Simulation summary

crystal  space group  case  method  remark  E_form [eV]
RbNiCl3  P63/mmc  neutral Ni interstitial, 30-atom cell, from the pure elements  r2SCAN  doubtful: it includes the strain energy of another functional's geometry  2.0